Calculated properties

crystal, symmetry, case, method, remark, Si-29 contact hyperfine constant [MHz], ²⁹Si anisotropic HFCC A_aniso (A∥ = A_iso + 2A_aniso) [MHz]
3C-silicon carbide, F-43m, "(B_C–H_i) defect complex, 3C polytype, charge +1, spin 1/2, about C2v symmetry, nucleus: Si with 4 C at 1.88 to 1.90 Å, 4.78 Å from the atom with the most spin, mean of 2 alike", r2SCAN on HSE06 geometries, probably depends on the cell's size; the isotropic part lacks core polarization, 3.50, -1.94
diamond cubic silicon, Fd-3m, "(Ga_Si–Te_Si) defect complex, charge 0, spin 1/2, about C3v symmetry, nucleus: Si with 3 Si at 2.33 to 2.34 Å and 1 Te at 2.62 Å, with the most spin, mean of 3 alike", DD-PBE0 on HSE06 geometries, the cell is far too small for this state; sensitive to the k-mesh; the isotropic part lacks core polarization, -7.20, -7.55